At the r²SCAN level, the Ti_Hf-Sr_Hf associate in m-hafnium oxide (most stable configuration of each charge state) (remark: the pair may not be bound; not checked against measurements) shows a V_rel (q = -3, E_F = VBM) of 16.4 Å³ and a charge-state -3 relaxation volume, Fermi level pinned to the conduction band edge of 13.8 Å³.

At the r²SCAN level, the C_i-P_Si associate in 4H-silicon carbide (most stable configuration of each charge state) (remark: not checked against measurements) shows a relaxation volume of the defect with charge 0 of 9.9 Å³, a slope of the defect formation energy versus biaxial strain in the (001) plane (tensile positive) for charge state 0 of -366 meV/%, a strain derivative of the defect formation energy for uniaxial stress along [100] (tensile strain positive), charge state 0, minimum over defect orientations of -230 meV/% and a highest slope of formation energy vs. tensile strain among defect orientations, uniaxial stress along [100], charge 0 of 21 meV/%.